DFT results

Q: What does r2SCAN+rVV10 give for Pt2GaTe3 (P-3m1)?
A: The density of states at the Fermi energy including spin-orbit interaction is 0.23 per eV per atom.

Q: What does DFT (r2SCAN) give for KHgPd2F8 (P-1)?
A: The density of states at the Fermi energy including spin-orbit interaction is 0.20 per eV per atom.

Q: What does r2SCAN+rVV10 give for Cu2Sb2S5 (C2/m)?
A: The density of states at the Fermi energy including spin-orbit interaction is 0.56 per eV per atom.

Q: What does DFT (r2SCAN) give for PdSn2 (Fm-3m)?
A: The density of states at the Fermi energy including spin-orbit interaction is 0.36 per eV per atom.

Task: estimate the r2SCAN+rVV10 result for Ba7AgBi2O2 (I4/mmm).
Answer: density of states at the Fermi energy including spin-orbit interaction 0.16 per eV per atom

Q: What does r2SCAN+rVV10 give for La4Au3Sb8 (P-4m2)?
A: The density of states at the Fermi energy including spin-orbit interaction is 0.30 per eV per atom.

Q: What does DFT (r2SCAN) give for HfCu5Au6 (Immm)?
A: The density of states at the Fermi energy including spin-orbit interaction is 0.30 per eV per atom.

Q: What does DFT (r2SCAN) give for Cu4Te5Se (Pmmn)?
A: The density of states at the Fermi energy including spin-orbit interaction is 0.55 per eV per atom.

Task: estimate the DFT (r2SCAN) result for LaMgPt (P21/m).
Answer: density of states at the Fermi energy including spin-orbit interaction 0.66 per eV per atom and cohesive energy with SOC 4.51 eV per atom

Task: estimate the r2SCAN+rVV10 result for HgOsO4 (C2/c).
Answer: density of states at the Fermi energy including spin-orbit interaction 0.38 per eV per atom

Task: estimate the DFT (r2SCAN) result for Ni2TeS (I-42d).
Answer: density of states at the Fermi energy including spin-orbit interaction 0.85 per eV per atom

Task: estimate the DFT (r2SCAN) result for PdPt12Cu3 (P4/mmm).
Answer: density of states at the Fermi energy including spin-orbit interaction 0.90 per eV per atom

Q: What does DFT (r2SCAN) give for La2HgC2 (C2/c)?
A: The density of states at the Fermi energy including spin-orbit interaction is 0.32 per eV per atom.

Q: What does DFT (r2SCAN) give for K3DyOs2O9 (P-3m1) (remark: 4f levels left out)?
A: The density of states at the Fermi energy including spin-orbit interaction is 0.24 per eV per atom.

Task: estimate the DFT (r2SCAN) result for Sr3Pt3Ge (C2/m).
Answer: density of states at the Fermi energy including spin-orbit interaction 0.41 per eV per atom

Q: What does DFT (r2SCAN) give for TaIr (P21/m)?
A: The density of states at the Fermi energy including spin-orbit interaction is 0.58 per eV per atom and the cohesive energy with SOC is 7.61 eV per atom.

Q: What does DFT (r2SCAN) give for SmAu2In (Fm-3m)?
A: The density of states at the Fermi energy including spin-orbit interaction is 0.38 per eV per atom.

Q: What does DFT (r2SCAN) give for Ba2SrAu3 (P-3m1)?
A: The density of states at the Fermi energy including spin-orbit interaction is 0.72 per eV per atom.

Q: What does DFT (r2SCAN) give for HfTi2Ni2Pd2As4 (Pm)?
A: The density of states at the Fermi energy including spin-orbit interaction is 0.13 per eV per atom.

Task: estimate the DFT (r2SCAN) result for MoCo2Ir (Cmcm).
Answer: density of states at the Fermi energy including spin-orbit interaction 0.50 per eV per atom

Task: estimate the DFT (r2SCAN) result for CrGa2Sb2 (Ibam).
Answer: density of states at the Fermi energy including spin-orbit interaction 0.10 per eV per atom

Task: estimate the DFT (r2SCAN) result for TaW4Mo5 (P4/mmm).
Answer: density of states at the Fermi energy including spin-orbit interaction 0.47 per eV per atom

Q: What does DFT (r2SCAN) give for PdPt4Sb (P-1)?
A: The density of states at the Fermi energy including spin-orbit interaction is 0.72 per eV per atom.

Task: estimate the DFT (r2SCAN) result for NbRuPt2 (P4/mmm).
Answer: density of states at the Fermi energy including spin-orbit interaction 0.67 per eV per atom and cohesive energy with SOC 6.26 eV per atom

Task: estimate the r2SCAN+rVV10 result for Sr2BiSbS5 (Cmc21).
Answer: density of states at the Fermi energy including spin-orbit interaction 0.02 per eV per atom

Task: estimate the DFT (r2SCAN) result for LaIr6Sn4 (P-6m2).
Answer: density of states at the Fermi energy including spin-orbit interaction 0.41 per eV per atom

Task: estimate the r2SCAN+U+rVV10 result for RbNa2MnI6 (P1).
Answer: density of states at the Fermi energy including spin-orbit interaction 0.12 per eV per atom

Task: estimate the DFT (r2SCAN) result for Co2Ni3Ir (Cmmm).
Answer: density of states at the Fermi energy including spin-orbit interaction 0.60 per eV per atom and cohesive energy with SOC 4.90 eV per atom

Task: estimate the DFT (r2SCAN) result for W7Mn (R-3m).
Answer: density of states at the Fermi energy including spin-orbit interaction 0.48 per eV per atom and cohesive energy with SOC 6.97 eV per atom

Q: What does DFT (r2SCAN) give for CaAu2ZnAl (I-4m2)?
A: The density of states at the Fermi energy including spin-orbit interaction is 0.45 per eV per atom.

Task: estimate the DFT (r2SCAN) result for V2Ni3Ir4 (C2/m).
Answer: density of states at the Fermi energy including spin-orbit interaction 0.97 per eV per atom and cohesive energy with SOC 5.72 eV per atom

Task: estimate the DFT (r2SCAN) result for Hf3NiPd2GaAl2 (Amm2).
Answer: density of states at the Fermi energy including spin-orbit interaction 0.24 per eV per atom